First-principles data

r2SCAN predicts that orthorhombic Pt₅IrMo₂ (Amm2, #38) has an average DOS within approximately ±0.2 eV of the Fermi level of 0.753 states/eV per atom.

r2SCAN+SOC gives Ni2AuIn2 (P3m1) (at 8 GPa) an average DOS within approximately ±0.2 eV of the Fermi level of 0.474 states/eV per atom.

HSE06 predicts that PtSiCSn (Pmm2) has an average DOS within approximately ±0.2 eV of the Fermi level of 0.226 states/eV per atom.

r2SCAN predicts that tetragonal Nb₅Te₄ (I4/m, #87) has an average DOS within approximately ±0.2 eV of the Fermi level of 0.571 states/eV per atom.